When HgIn4Pd [Fd-3m] is calculated with PET-MAD-S 1.6 (machine-learned potential), the bulk modulus is 59 GPa.

We ran MACE-MPA-0 (machine-learned potential) on C4HgN4S4V [I-4] (remark: doubtful: it relaxed to a cell whose proportions differ from the given one's by over 8%) and found that its bulk modulus is 17 GPa.

We ran PBEsol+DMFT on K4P2Pd [R-3m] and found that its largest lasting moment of a d shell in the paramagnet is 0.060 μB, its largest instantaneous moment of a d shell is 0.606 μB and its mass enhancement of the quasiparticles is 1.010.

We ran SG4 on O4Pt3 [Pm-3n] (uniaxial strain ε = -1.5% along [001]) (remark: doubtful) and found that its density of states within about 0.4 eV of the Fermi level is 0.653 states/eV per atom.

When Fe5Mn2Ti [I4/mmm] is calculated with PBEsol (remark: doubtful: it relaxed to a cell whose proportions differ from the given one's by over 8%), the volume is 10.9 Å³ per atom.

We ran r²SCAN+D3(BJ) on BiN2F5 [Immm] (+3% biaxial strain in the (100) plane, other dimensions held) and found that its theoretical smallest direct gap is 2.992 eV.

When C4H6N2Se3 [P21/c] (in the C4H6N2S3 lattice) is calculated with HSE06+D3, the theoretical smallest direct gap is 3.155 eV and the hole mass (harmonic mean over directions) is 2.802 m_e.

We ran LDA on F2NbO [P4/mmm] and found that its formation energy is -3.07 eV per atom.

We ran LDA on PdPt7 [Fm-3m] and found that its density of states within about 0.2 eV of the Fermi level is 1.905 states/eV per atom.

When Ag2MgSiTe4 [I-42m] (uniaxial strain ε = -1% along [110]) is calculated with N12, the hole mass (harmonic mean over directions) is 0.243 m_e, the energy relative to the unstrained cell is 0.441 meV/atom and the uniaxial stress, positive in tension is -0.423 GPa.

When chalcopyrite-type P2SiZn is calculated with HSE06, the mean electron effective mass is 0.33 electron masses. Measurements on P2SiZn (I-42d) find an electron mass of 0.11 m_e (300 K, Hall effect).

When Nb (under biaxial strain of -1.6% in the (110) plane) is calculated with rev-vdW-DF2, the reflectance at 589 nm is 57.51 %, the refractive index at 589 nm is 3.237, the extinction coefficient at 589 nm is 3.538, the refractive index at 193 nm is 0.709 and the extinction coefficient at 193 nm is 2.797. In experiments on unstrained Nb (Im-3m), the refractive index is 2.89 (at 506 nm).